Crystal, Symmetry, Case, Theory, Result
CuAl2-type Ta2Ni, -, ε_biax = +1.5% in the (001) plane, BEEF-vdW, "density of states N(E) averaged over approximately EF ± 0.2 eV 1.010 states/eV per atom; strain energy per atom 8.580 meV atom⁻¹; average in-plane normal stress (+ tensile, − compressive) 5.782 GPa"
tetragonal Ca3PN3, P4/mmm, -, rSCAN, density of states N(E) averaged over approximately EF ± 0.2 eV 0.377 states/eV per atom
orthorhombic TiHfCN, Pmm2, -, GGA-PBEsol, density of states N(E) averaged over approximately EF ± 0.2 eV 0.658 states/eV per atom; mean Fermi speed 2.701 10⁵ m/s; direction-averaged Drude plasma frequency 3.668 eV; directionally averaged resistivity–mean free path product 11.64 10⁻¹⁶ Ω m²
tetragonal SrRh2SiAs, I4mm, -, HSE12s, density of states N(E) averaged over approximately EF ± 0.2 eV 0.332 states/eV per atom
tetragonal YPt2Cu, I4/mmm, -, r2SCAN+SOC, density of states N(E) averaged over approximately EF ± 0.2 eV 0.308 states/eV per atom; mean Fermi speed 6.484 10⁵ m/s
cubic La3AlO, Pm-3m, shear strain of +2.25% between the [110] and [001] directions, LDA+SOC, density of states N(E) averaged over approximately EF ± 0.2 eV 0.660 states/eV per atom
trigonal V6N, P-31m, -, r2SCAN-L, density of states N(E) averaged over approximately EF ± 0.2 eV 1.381 states/eV per atom
rhombohedral CaNiLiGa, R3m, -, GGA-PBEsol, density of states N(E) averaged over approximately EF ± 0.2 eV 0.625 states/eV per atom; GH 22.14 GPa; modulus of elasticity (Hill average) 57.73 GPa; C11 110.5 GPa; C12 58.59 GPa; C13 26.07 GPa
orthorhombic PbGe, Pmma, cell parameters taken from SnGe, GGA-PBEsol, density of states N(E) averaged over approximately EF ± 0.2 eV 0.223 states/eV per atom; mean Fermi speed 5.187 10⁵ m/s
rhombohedral Ge3Sn, R3m, -, LAK, density of states N(E) averaged over approximately EF ± 0.2 eV 0.020 states/eV per atom
orthorhombic Hf2PdSi2, Immm, pressurized to 4.5 GPa, HSEsol, density of states N(E) averaged over approximately EF ± 0.2 eV 0.387 states/eV per atom
L10 NbIr, -, uniaxially strained by -0.5% along [100], SCAN, density of states N(E) averaged over approximately EF ± 0.2 eV 0.768 states/eV per atom; mean Fermi speed 6.394 10⁵ m/s
Ti2InN, P63/mmc, -, HSE06 hybrid DFT, density of states N(E) averaged over approximately EF ± 0.2 eV 0.399 states/eV per atom
LaNiO4, P-1, -, optB88-vdW, density of states N(E) averaged over approximately EF ± 0.2 eV 0.517 states/eV per atom; spin polarization P close to the Fermi level -82.88 %; largest atomic spin magnetic moment 0.511 μ_B
monoclinic tungsten oxytribromide, C2/m, uniaxially strained by -2% along [100], OFR2, density of states N(E) averaged over approximately EF ± 0.2 eV 0.920 states/eV per atom
cubic MgLu3O, Pm-3m, -, GGA-PBEsol, density of states N(E) averaged over approximately EF ± 0.2 eV 0.525 states/eV per atom; GH 55.41 GPa; modulus of elasticity (Hill average) 135.2 GPa; C11 146.6 GPa; C12 47.56 GPa; C44 59.73 GPa